Calculated properties

AcCsS₂ (space group R3m), neutral antisite Ac on the Cs sublattice, 28-atom cell, from the pure elements
functional: SevenNet-l3i5 (machine-learned potential)
formation energy E_f: -0.67 eV